SrLaFe2O6 in P4/mmm (+1% uniaxial strain along [001]) was studied in DFT-PBEsol, where its lattice constant a equals 3.792 Å, its unit-cell parameter c equals 7.697 Å, its density equals 6.514 g cm⁻³, its mean nearest-neighbor separation equals 2.056 Å, its shortest La–X distance (X in the first shell) equals 2.650 Å and its d_max from La to its first coordination shell equals 2.681 Å.

Sn2Ge2SSe2Te in Pm (at 3 GPa) was studied in rev-vdW-DF2, where its lattice constant a equals 4.399 Å, its b-axis lattice constant equals 4.004 Å, its unit-cell parameter c equals 22.04 Å, its density equals 5.993 g cm⁻³, its mean nearest-neighbor separation equals 2.643 Å and its shortest Se–X distance (X in the first shell) equals 2.549 Å.